Relaxed structures from a DFT study of these cases:
- MoCl5 adsorbed on a full inhibitor layer of phenol (bound by phenol + OH* → C6H5O* + H2O; 4.1 per nm²) on amorphous SiO2 with 4.1 OH per nm²
- the reaction [C6H5O]* + MoCl5 → Cl* + [C6H5O]MoCl4 at a full inhibitor layer of phenol (bound by phenol + OH* → C6H5O* + H2O; 4.1 per nm²) on amorphous SiO2 with 4.1 OH per nm²
- MoCl5 adsorbed on a full inhibitor layer of phenol (bound by phenol + OH* → C6H5O* + H2O; 4.1 per nm²), less one molecule per cell, on amorphous SiO2 with 4.1 OH per nm²
- the reaction [C6H5O]* + MoCl5 → Cl* + [C6H5O]MoCl4 at a full inhibitor layer of phenol (bound by phenol + OH* → C6H5O* + H2O; 4.1 per nm²), less one molecule per cell, on amorphous SiO2 with 4.1 OH per nm²
- the reaction O-H* + MoCl5 → O-MoCl4* + HCl at a full inhibitor layer of phenol (bound by phenol + OH* → C6H5O* + H2O; 4.1 per nm²), less one molecule per cell, on amorphous SiO2 with 4.1 OH per nm²

They can include metastable forms and reference structures, such as a clean host or a free molecule. Learned potentials proposed many of the starting structures, and made any amorphous part.

A slab (C30Cl4H31MoO60Si29, net moment 1 μB), relaxed in r2SCAN+rVV10 with the first 34 atoms held:
155
Lattice="12.0481 0 0 -0.1842 12.0409 0 0 0 30" pbc="T T F"
H 6.495 8.504 6
H 1.397 2.37 6.221
H 5.891 4.253 6.189
H 11.44 11.547 6.235
O 0.269 11.591 6.618
O 0.771 2.226 6.933
O 8.161 3.645 7.092
H 10.633 4.226 7.212
Si 6.606 3.958 7.436
Si 6.571 8.685 7.449
Si 0.771 0.764 7.654
O 7.192 10.182 7.744
H 2.94 4.14 7.884
Si 9.444 3.98 8.027
O 5.941 2.668 8.148
O 7.549 7.546 8.092
O 5.076 8.57 8.086
O 2.237 0.405 8.21
O 6.488 5.182 8.481
O 9.145 0.083 8.704
O 11.695 0.874 8.784
O 9.067 5.368 8.81
O 3.884 10.753 8.875
O 9.703 2.679 8.951
Si 7.654 6.183 8.968
Si 7.948 10.878 9.001
Si 3.326 0.06 9.346
Si 10.2 1.178 9.301
Si 4.285 9.267 9.312
O 8.806 9.659 9.647
O 2.968 8.441 9.835
O 6.863 11.426 10.101
O 5.329 9.28 10.562
O 2.308 11.819 10.685
Si 3.008 4.301 9.32
O 3.024 5.896 9.441
O 4.47 1.165 9.662
Si 5.352 2.522 9.657
O 4.367 3.746 9.988
O 1.79 3.594 10.123
O 7.358 6.376 10.557
Si 2.836 7.018 10.556
O 6.529 2.664 10.77
O 10.325 1.092 10.907
O 1.365 6.781 11.202
Si 9.193 9.477 11.222
O 11.723 3.274 11.527
O 10.674 10.011 11.521
Si 1.289 3.326 11.64
O 4.106 7.029 11.578
O 9.04 3.198 11.731
O 8.996 7.962 11.729
Si 7.106 11.492 11.711
Si 10.441 2.374 11.905
Si 4.954 8.392 11.908
Si 7.596 2.488 11.969
Si 7.669 7.06 11.985
Si 1.991 0.299 12.126
O 7.877 0.902 12.066
O 8.196 10.388 12.095
O 1.947 1.936 12.206
O 0.312 11.817 12.351
O 6.398 7.954 12.464
O 1.676 4.605 12.592
Si 1.133 6.15 12.685
O 5.871 11.246 12.73
Si 11.39 10.631 12.83
O 3.982 9.264 12.855
O 7.956 6.054 13.248
O 11.674 6.17 13.296
O 2.731 11.627 13.253
O 10.693 1.881 13.412
O 0.162 9.38 13.44
O 7.111 2.931 13.456
O 1.919 7.236 13.608
Si 3.351 10.284 13.937
O 10.367 11.33 13.895
H 5.856 5.476 14.207
Si 1.142 8.463 14.355
Si 5.889 11.382 14.365
Si 10.212 0.774 14.49
H 0.558 3.474 14.548
O 9.708 7.239 14.714
O 6.072 0.898 14.755
O 8.652 1.09 14.751
Si 7.287 1.959 14.757
Si 8.225 6.616 14.766
Si 11.182 6.586 14.816
H 3.664 4.67 14.938
C 5.287 6.059 14.922
O 2.271 9.497 14.858
O 4.511 10.773 14.932
O 7.16 10.584 14.971
O 7.074 7.694 15.165
C 4.047 5.6 15.34
O 0.168 7.705 15.412
H 0.75 11.488 15.376
C 5.79 7.246 15.455
H 2.437 2.249 15.62
C 0.811 3.643 15.586
O 11.087 5.246 15.717
H 9.565 10.031 15.702
O 10.956 1.087 15.883
O 7.15 2.861 16.084
O 8.2 5.603 16.085
C 1.85 2.954 16.199
C 0.064 4.55 16.326
C 3.302 6.318 16.266
C 7.594 10.623 16.275
C 5.038 7.99 16.351
C 0.615 11.747 16.418
C 8.928 10.329 16.523
H 2.345 5.944 16.601
C 11.815 0.557 16.792
C 3.796 7.518 16.756
H 5.452 8.903 16.752
H 4.775 2.105 16.903
H 2.289 10.595 17.087
H 5.687 11.145 17.141
C 6.862 2.309 17.318
C 6.733 10.933 17.327
C 1.486 11.257 17.386
C 2.122 3.155 17.546
H 3.219 8.089 17.475
C 5.548 2.008 17.655
C 0.309 4.741 17.681
Cl 10.044 7.324 17.825
C 9.417 10.406 17.821
H 8.897 2.386 17.922
Mo 8.063 6.08 17.877
H 2.925 2.617 18.027
H 10.463 10.195 18.005
C 11.658 0.929 18.122
C 7.884 2.175 18.238
H 11.753 5.444 18.236
C 1.343 4.037 18.283
Cl 6.044 5.065 18.252
H 10.86 1.609 18.387
C 7.227 10.953 18.623
C 1.329 11.616 18.72
Cl 7.167 7.874 18.872
C 8.572 10.722 18.875
C 5.255 1.652 18.964
C 0.482 0.436 19.08
H 4.231 1.428 19.244
H 1.546 4.188 19.337
Cl 9.072 4.814 19.438
H 6.547 11.154 19.438
H 2.006 11.228 19.471
C 7.577 1.842 19.55
C 6.261 1.604 19.923
H 8.953 10.755 19.889
H 0.356 0.732 20.115
H 8.372 1.774 20.283
H 6.023 1.355 20.95

A slab (C30H32O60Si29), relaxed in r2SCAN+rVV10 with the first 34 atoms held:
151
Lattice="12.0481 0 0 -0.1842 12.0409 0 0 0 27.5" pbc="T T F"
H 6.495 8.504 6
H 1.397 2.37 6.221
H 5.891 4.253 6.189
H 11.44 11.547 6.235
O 0.269 11.591 6.618
O 0.771 2.226 6.933
O 8.161 3.645 7.092
H 10.633 4.226 7.212
Si 6.606 3.958 7.436
Si 6.571 8.685 7.449
Si 0.771 0.764 7.654
O 7.192 10.182 7.743
H 2.94 4.14 7.884
Si 9.444 3.98 8.027
O 5.941 2.668 8.148
O 7.549 7.546 8.092
O 5.076 8.57 8.086
O 2.237 0.405 8.21
O 6.488 5.182 8.481
O 9.145 0.083 8.704
O 11.695 0.874 8.784
O 9.067 5.368 8.81
O 3.884 10.753 8.875
O 9.703 2.679 8.951
Si 7.654 6.183 8.968
Si 7.948 10.878 9
Si 3.326 0.06 9.347
Si 10.2 1.178 9.301
Si 4.285 9.267 9.312
O 8.806 9.659 9.647
O 2.968 8.441 9.835
O 6.863 11.426 10.101
O 5.329 9.28 10.562
O 2.308 11.819 10.685
Si 3.02 4.301 9.324
O 3.057 5.897 9.44
O 4.471 1.16 9.657
Si 5.358 2.511 9.657
O 4.375 3.736 9.995
O 1.795 3.621 10.143
O 7.309 6.459 10.519
Si 2.868 7.016 10.558
O 6.538 2.62 10.767
O 10.348 1.11 10.904
O 1.413 6.753 11.233
Si 9.185 9.477 11.224
O 10.66 10.028 11.518
O 11.738 3.289 11.565
O 4.131 7.035 11.585
O 9.031 3.19 11.746
Si 1.309 3.319 11.66
O 9.004 7.962 11.744
Si 7.105 11.495 11.712
Si 10.445 2.385 11.91
Si 4.972 8.401 11.925
Si 7.599 2.45 11.973
Si 7.659 7.077 11.965
Si 2.004 0.289 12.135
O 7.947 0.876 12.059
O 8.157 10.356 12.094
O 1.973 1.927 12.197
O 0.314 11.828 12.354
O 6.406 7.96 12.522
O 1.734 4.572 12.64
Si 1.194 6.118 12.709
O 5.859 11.334 12.738
Si 11.392 10.641 12.822
O 3.994 9.26 12.877
O 7.947 5.918 13.041
O 11.731 6.09 13.309
O 2.745 11.606 13.251
O 10.697 1.861 13.407
O 7.031 2.827 13.445
O 0.186 9.385 13.398
O 1.919 7.225 13.662
O 10.351 11.31 13.888
Si 3.359 10.28 13.965
H 5.554 4.709 14.366
Si 1.135 8.487 14.355
Si 5.906 11.375 14.38
Si 10.214 0.759 14.481
Si 8.539 5.711 14.528
O 9.175 4.218 14.601
O 8.681 1.104 14.84
Si 7.307 1.971 14.813
H 0.791 2.522 14.805
Si 11.315 6.473 14.843
O 9.74 6.776 14.842
O 6.14 0.849 14.915
H 3.14 4.881 14.891
O 2.273 9.493 14.886
O 7.177 10.486 14.85
O 4.542 10.742 14.948
H 9.966 4.104 15.14
C 5.203 5.386 15.136
H 3.228 2.392 15.295
H 9.307 9.163 15.282
C 3.851 5.484 15.443
O 0.104 7.763 15.396
C 1.182 1.774 15.484
O 11.681 5.156 15.742
O 7.459 6.038 15.675
C 2.539 1.708 15.778
O 10.999 0.974 15.887
C 6.114 6.152 15.856
O 7.103 2.998 16.035
C 0.307 0.884 16.101
C 7.683 10.275 16.104
C 8.856 9.533 16.191
C 3.408 6.346 16.441
C 3.017 0.774 16.69
H 2.353 6.41 16.679
C 5.684 7.035 16.841
H 4.075 0.734 16.914
C 0.591 11.973 16.999
C 11.543 4.982 17.113
C 4.329 7.128 17.129
H 1.367 3.951 17.216
H 6.153 11.34 17.187
H 9.066 1.737 17.328
H 9.623 5.961 17.275
C 7.067 10.761 17.254
C 1.948 11.926 17.292
C 7.225 2.851 17.392
H 6.42 7.63 17.37
C 9.413 9.272 17.434
H 10.325 8.688 17.493
H -0.118 11.294 17.459
H 5.427 3.966 17.718
C 0.501 4.289 17.771
C 10.413 5.427 17.791
H 3.994 7.816 17.896
C 8.305 2.181 17.957
H 2.317 11.184 17.99
C 6.25 3.443 18.19
C 7.639 10.498 18.494
C 8.808 9.753 18.592
C 0.368 4.03 19.129
C 10.295 5.16 19.151
C 8.396 2.096 19.342
H 7.163 10.887 19.386
C 6.361 3.353 19.571
H 1.15 3.483 19.64
H 9.245 9.549 19.561
H 9.406 5.487 19.676
H 9.238 1.575 19.781
C 11.291 4.463 19.822
C 7.43 2.679 20.153
H 5.603 3.814 20.194
H 11.186 4.251 20.878
H 7.51 2.612 21.231

A slab (C30Cl5H32MoO60Si29, net moment 1 μB), relaxed in r2SCAN+rVV10 with the first 34 atoms held:
157
Lattice="12.0481 0 0 -0.1842 12.0409 0 0 0 30" pbc="T T F"
H 6.495 8.504 6
H 1.397 2.37 6.221
H 5.891 4.253 6.189
H 11.44 11.547 6.236
O 0.269 11.591 6.618
O 0.771 2.226 6.933
O 8.161 3.645 7.092
H 10.633 4.226 7.212
Si 6.606 3.958 7.436
Si 6.571 8.685 7.449
Si 0.771 0.764 7.654
O 7.192 10.182 7.744
H 2.94 4.14 7.884
Si 9.444 3.98 8.027
O 5.941 2.668 8.148
O 7.549 7.546 8.092
O 5.076 8.57 8.086
O 2.237 0.405 8.21
O 6.488 5.182 8.481
O 9.145 0.083 8.704
O 11.695 0.874 8.784
O 9.067 5.368 8.81
O 3.884 10.753 8.875
O 9.703 2.679 8.951
Si 7.654 6.183 8.968
Si 7.948 10.878 9.001
Si 3.326 0.06 9.346
Si 10.2 1.178 9.301
Si 4.285 9.267 9.312
O 8.806 9.659 9.647
O 2.968 8.441 9.835
O 6.863 11.426 10.101
O 5.329 9.28 10.562
O 2.308 11.819 10.685
Si 3.025 4.3 9.326
O 3.059 5.896 9.441
O 4.476 1.159 9.661
Si 5.364 2.51 9.659
O 4.382 3.735 9.997
O 1.802 3.617 10.147
O 7.323 6.457 10.525
Si 2.866 7.015 10.559
O 6.56 2.626 10.762
O 10.335 1.09 10.904
O 1.408 6.752 11.227
Si 9.197 9.483 11.219
O 10.667 10.052 11.5
O 11.746 3.252 11.561
O 4.133 7.032 11.582
Si 1.319 3.315 11.665
O 9.022 7.968 11.733
Si 7.102 11.478 11.713
O 9.053 3.169 11.845
Si 10.475 2.334 11.928
Si 4.969 8.4 11.924
O 7.951 0.86 12.048
Si 7.592 2.424 11.987
Si 7.67 7.097 11.965
Si 2.013 0.291 12.139
O 8.162 10.348 12.094
O 1.994 1.93 12.206
O 0.316 11.849 12.353
O 6.411 7.975 12.513
O 1.711 4.577 12.64
Si 1.174 6.124 12.706
O 5.861 11.322 12.742
Si 11.401 10.649 12.812
O 3.984 9.255 12.87
O 7.968 5.971 13.068
O 2.754 11.604 13.248
O 11.705 6.109 13.3
O 10.72 1.837 13.432
O 0.205 9.393 13.36
O 7.017 2.794 13.455
H 9.267 3.874 13.705
O 1.906 7.224 13.657
O 10.355 11.299 13.884
Si 3.355 10.272 13.965
Si 1.127 8.493 14.343
H 5.572 4.629 14.432
Si 5.91 11.343 14.387
Si 10.217 0.735 14.51
O 9.131 4.213 14.599
Si 8.523 5.717 14.57
O 8.677 1.09 14.823
Si 7.293 1.94 14.832
O 7.185 10.457 14.843
O 6.134 0.815 14.928
H 0.898 2.314 14.888
H 3.143 4.831 14.89
Si 11.331 6.457 14.865
O 9.755 6.722 14.932
O 2.263 9.496 14.881
O 4.543 10.714 14.948
C 5.203 5.346 15.156
H 9.346 9.181 15.278
C 3.845 5.465 15.421
O 0.08 7.792 15.373
H 3.298 2.067 15.499
C 1.215 1.562 15.601
O 7.449 6.018 15.718
O 10.973 0.907 15.929
C 6.097 6.144 15.863
C 2.551 1.429 15.961
Cl 11.944 4.922 16.041
O 7.1 2.948 16.072
C 7.656 10.19 16.103
C 0.265 0.742 16.202
C 8.849 9.482 16.189
C 3.384 6.382 16.359
H 2.323 6.461 16.564
C 5.649 7.079 16.79
C 2.934 0.492 16.913
C 4.287 7.197 17.03
C 0.451 11.829 17.142
H 3.975 0.408 17.197
H 6.049 11.137 17.186
H 6.376 7.692 17.31
C 6.981 10.586 17.253
C 6.911 2.579 17.388
C 9.368 9.161 17.436
H 4.964 3.477 17.451
H 10.293 8.598 17.499
C 1.79 11.712 17.496
H 8.835 1.641 17.572
H 11.734 11.206 17.59
H 3.932 7.918 17.757
H 9.545 4.363 17.946
C 5.723 2.944 18.012
C 7.916 1.913 18.08
H 2.083 10.973 18.233
H 7.236 5.201 18.35
C 7.514 10.265 18.496
Cl 1.935 3.559 18.575
C 8.706 9.556 18.594
C 9.327 5.043 18.761
C 8.048 5.511 18.993
Cl 1.01 7.404 19.089
C 7.724 1.618 19.425
C 5.548 2.642 19.356
O 11.583 4.932 19.372
H 6.989 10.579 19.39
C 10.379 5.446 19.604
H 9.114 9.303 19.564
H 4.63 2.94 19.847
Mo 1.366 5.309 19.864
H 8.507 1.103 19.969
C 6.546 1.98 20.066
C 7.797 6.368 20.063
Cl 3.618 5.813 20.209
H 6.788 6.717 20.244
C 10.131 6.333 20.668
C 8.84 6.775 20.895
H 6.406 1.756 21.116
H 10.945 6.641 21.31
H 8.64 7.441 21.725
Cl 1.008 4.833 22.016

A slab (C24ClH27O59Si29), relaxed in r2SCAN+rVV10 with the first 34 atoms held:
140
Lattice="12.0481 0 0 -0.1842 12.0409 0 0 0 30" pbc="T T F"
H 6.495 8.504 6
H 1.397 2.37 6.221
H 5.891 4.253 6.189
H 11.44 11.547 6.235
O 0.269 11.591 6.618
O 0.771 2.226 6.933
O 8.161 3.645 7.092
H 10.633 4.226 7.212
Si 6.606 3.958 7.436
Si 6.571 8.685 7.449
Si 0.771 0.764 7.654
O 7.192 10.182 7.744
H 2.94 4.14 7.884
Si 9.444 3.98 8.027
O 5.941 2.668 8.148
O 7.549 7.546 8.092
O 5.076 8.57 8.086
O 2.237 0.405 8.21
O 6.488 5.182 8.481
O 9.145 0.083 8.704
O 11.695 0.874 8.784
O 9.067 5.368 8.81
O 3.884 10.753 8.875
O 9.703 2.679 8.951
Si 7.654 6.183 8.968
Si 7.948 10.878 9.001
Si 3.326 0.06 9.346
Si 10.2 1.178 9.301
Si 4.285 9.267 9.312
O 8.806 9.659 9.647
O 2.968 8.441 9.835
O 6.863 11.426 10.101
O 5.329 9.28 10.562
O 2.308 11.819 10.685
Si 3.024 4.301 9.327
O 3.054 5.897 9.448
O 4.475 1.159 9.662
Si 5.364 2.51 9.659
O 4.383 3.736 9.997
O 1.804 3.617 10.149
O 7.321 6.458 10.524
Si 2.865 7.017 10.565
O 6.562 2.628 10.759
O 10.34 1.089 10.903
O 1.412 6.754 11.246
Si 9.198 9.483 11.219
O 10.671 10.043 11.5
O 11.751 3.255 11.566
O 4.133 7.035 11.586
Si 1.323 3.314 11.668
O 9.021 7.968 11.734
Si 7.105 11.48 11.712
O 9.06 3.17 11.84
Si 10.481 2.333 11.928
Si 4.97 8.404 11.925
O 7.955 0.862 12.043
Si 7.598 2.426 11.981
Si 7.668 7.1 11.965
Si 2.012 0.29 12.139
O 8.166 10.352 12.094
O 1.994 1.928 12.207
O 0.317 11.843 12.353
O 6.411 7.98 12.514
O 1.726 4.571 12.645
Si 1.188 6.117 12.724
O 5.865 11.329 12.742
Si 11.406 10.64 12.811
O 3.987 9.261 12.872
O 7.961 5.976 13.07
O 11.725 6.089 13.333
O 2.752 11.608 13.252
O 10.726 1.826 13.428
O 7.029 2.802 13.449
O 0.217 9.384 13.357
H 9.248 3.894 13.657
O 1.921 7.216 13.677
O 10.359 11.287 13.884
Si 3.358 10.278 13.967
H 5.582 4.73 14.337
Si 1.136 8.491 14.347
Si 5.911 11.358 14.388
Si 10.22 0.726 14.505
O 9.167 4.226 14.561
Si 8.535 5.72 14.564
O 8.681 1.086 14.816
Si 7.305 1.95 14.827
O 6.139 0.831 14.926
H 0.836 2.411 14.917
H 3.164 4.849 14.863
Si 11.332 6.461 14.887
O 9.757 6.741 14.923
O 2.271 9.496 14.885
O 7.181 10.469 14.85
O 4.544 10.728 14.948
C 5.224 5.354 15.147
H 9.337 9.193 15.321
O 0.088 7.798 15.381
H 3.249 2.236 15.494
C 3.869 5.423 15.453
C 1.189 1.647 15.599
O 7.472 6.006 15.727
O 10.978 0.893 15.923
C 2.534 1.552 15.94
C 6.126 6.073 15.923
O 7.133 2.97 16.059
Cl 11.901 4.951 16.116
C 7.623 10.185 16.117
C 0.278 0.767 16.175
C 8.815 9.479 16.223
C 3.417 6.213 16.505
H 2.361 6.254 16.739
C 2.964 0.591 16.847
C 5.688 6.88 16.968
H 4.011 0.535 17.115
C 0.513 11.83 17.069
H 5.991 11.117 17.174
C 4.332 6.946 17.253
C 6.92 10.566 17.256
C 6.924 2.601 17.372
H 4.944 3.415 17.376
C 1.86 11.751 17.403
H 6.42 7.436 17.542
C 9.3 9.138 17.477
H 11.825 11.158 17.496
H 8.879 1.749 17.607
H 10.222 8.573 17.552
C 5.701 2.904 17.958
C 7.931 1.966 18.087
H 3.989 7.57 18.07
H 2.192 10.991 18.101
C 7.421 10.224 18.507
C 8.606 9.508 18.625
C 5.48 2.539 19.28
C 7.697 1.614 19.41
H 6.874 10.526 19.392
H 8.985 9.238 19.603
H 4.522 2.755 19.736
H 8.477 1.111 19.969
C 6.474 1.893 20.01
H 6.297 1.613 21.04

A molecule (C6Cl4H5MoO, net moment 1 μB), relaxed in r2SCAN+rVV10:
17
C6Cl4H5MoO
O 1.429 0.215 0.136
C 0.114 0.239 0.327
C -0.36 0.924 1.459
C -1.716 0.983 1.708
C -2.617 0.367 0.84
C -2.151 -0.311 -0.283
C -0.794 -0.382 -0.548
H 0.364 1.393 2.114
H -2.08 1.51 2.581
H -3.68 0.416 1.039
H -2.852 -0.788 -0.957
H -0.43 -0.907 -1.42
Mo 2.664 -0.568 -1.136
Cl 4.289 0.365 0.1
Cl 1.716 0.62 -2.781
Cl 4.225 -1.481 -2.581
Cl 1.88 -2.598 -0.597
